First-principles data

compound & symmetry & case & method & remark & result \\
\hline
GaAlAsSb & No. 25 & - & MACE-MPA-0 (machine-learned potential) & - & V/N 26.4 Å³ per atom \\
diantimony trisulfide (Sb2S3) & - & neutral sulfur vacancy (V_{S}) (site 2 of 3) in a sheet, 30-atom cell & GGA-PBEsol & - & ionization potential (IP) 4.76 eV \\
Ag5Al2 & No. 139 & (1 1 0) surface, 6.5 Å film & HSE06 & - & work function Φ 4.25 eV \\
LaPdSn & No. 157 & - & LDA & - & density of states N(E) averaged over approximately E_F ± 0.4 eV 0.418 states/eV per atom \\
CsScS2 & R3m & (11-20) surface, 5.7 Å film & HSE06 & - & theoretical direct gap E_g,dir 2.783 eV \\
HfTiN2 & P63/mmc & neutral N interstitial, 32-atom cell & r²SCAN & - & maximum host-atom displacement 0.671 Å \\
RhNi3 & No. 221 & - & GGA-PBEsol & - & lowest Γ-point phonon frequency excluding acoustic modes (imaginary reported as negative) 181.1 cm-1 \\
Ti2AlC MAX phase & P63/mmc & S substituting for C, 1 in 8 & r²SCAN & - & density of states N(E) averaged over approximately E_F ± 0.4 eV 0.417 states/eV per atom \\
SnSi3C & R3m & neutral Si vacancy (site 1 of 6), 40-atom cell & optB88-vdW & - & density of states N(E) averaged over approximately E_F ± 0.4 eV 0.168 states/eV per atom \\
Ti2SiO6 & No. 9 & - & rigid-ion Morse (force field) & - & V/N 14.9 Å³ per atom \\
barium hexafluoroplumbate(IV) (BaPbF6) & No. 148 & (11-20) surface, 7.4 Å film & sX-LDA & - & theoretical band gap 5.57 eV \\
Sn3Te2S2 & No. 2 & bismuth substitutional on tellurium (Bi_{Te}), 1 in 10 & HSE06 & - & density of states N(E) averaged over approximately E_F ± 0.4 eV 0.295 states/eV per atom \\
YScAg4 & No. 65 & - & r²SCAN & - & unit-cell parameter a 5.145 Å; unit-cell parameter b 9.056 Å; c-axis lattice parameter 5.128 Å; calculated density 7.858 g/cm^3; mean distance to the closest neighbouring atom 2.948 Å; shortest interatomic distance d_min 2.925 Å \\
BiGaSe3 & P21/m & (001) surface, 20.0 Å film & r²SCAN & - & CBM depth below vacuum 3.78 eV \\
Ag2CuAl2 & No. 166 & (10-11) surface, 4.9 Å film & r²SCAN & - & work function Φ 4.31 eV \\
A15 trimolybdenum silicide & - & - & AM05 & - & density of states N(E) averaged over approximately E_F ± 0.4 eV 0.485 states/eV per atom \\
CsKZnSn & No. 11 & neutral tin vacancy (V_{Sn}), 32-atom cell, from the pure elements & PET-OMat-S+D3(BJ) (machine-learned potential) & - & E_form 1.82 eV \\
Ta4Nb2C3 & P3m1 & neutral Nb vacancy (site 2 of 2), 36-atom cell & HSE06 & - & density of states N(E) averaged over approximately E_F ± 0.4 eV 0.256 states/eV per atom \\
AlB2N3 & - & two-dimensional structure & GGA-PBEsol & - & ionization potential (IP) 5.51 eV \\
Sc3Se & - & (001)-cut slab, about 8 Å thick, with In for the outermost Sc & PBEsol+SOC & - & work function Φ 3.94 eV \\
Sc3PdGa2 & P4/mmm & - & r²SCAN & - & unit-cell parameter a 3.339 Å; c-axis lattice parameter 9.902 Å; calculated density 5.726 g/cm^3; mean distance to the closest neighbouring atom 2.874 Å; average distance from Ga to its 14 nearest neighbors 3.081 Å \\
Sc2SbTe & No. 166 & molybdenum substitutional on scandium (Mo_{Sc}), 1 in 14 & GGA-PBEsol & - & substitutional energy 3.80 eV \\
Ca2HfO4 & No. 55 & (1 0 0) surface, 14.2 Å film & GGA-PBEsol & - & ionization potential (IP) 5.71 eV \\
YSc4AlN6 & No. 25 & neutral yttrium vacancy (V_{Y}), 48-atom cell, from the pure elements & r²SCAN & - & E_form 8.72 eV \\
Ti5PdSb2 & No. 15 & vanadium substitutional on titanium (6-fold site), 1 in 20 & GGA-PBEsol & - & density of states N(E) averaged over approximately E_F ± 0.4 eV 1.169 states/eV per atom \\
HfTiPt2Se8 & P2/m & neutral Se vacancy (site 2 of 4), 24-atom cell & vdW-DF-cx & - & density of states N(E) averaged over approximately E_F ± 0.4 eV 0.340 states/eV per atom \\
CrCu8 & No. 139 & - & GGA-PBEsol & - & lowest Γ-point phonon frequency excluding acoustic modes (imaginary reported as negative) 138.2 cm-1 \\
IrCuIn4 & No. 69 & neutral indium antisite on the iridium site (In_{Ir}), 24-atom cell, from the pure elements & mBEEF & doubtful: it includes the strain energy of another functional's geometry & E_form 1.18 eV \\
CsLaTe2 & No. 166 & - & HSEsol & - & theoretical direct gap E_g,dir 2.723 eV \\
ScAsTe & P4/nmm & - & HSE06 & doubtful: it includes the strain energy of another functional's geometry & enthalpy of formation -1.11 eV per atom \\
Zr4PtAg & P4/mmm & neutral Pt-on-Ag antisite, 24-atom cell & WC & - & density of states N(E) averaged over approximately E_F ± 0.4 eV 0.693 states/eV per atom \\
Co3CuS8 & No. 148 & tellurium substitutional on sulfur (Te_{S}) (next to 3 Co and 1 S), 1 in 16 & GGA-PBEsol & - & substitutional energy 0.83 eV \\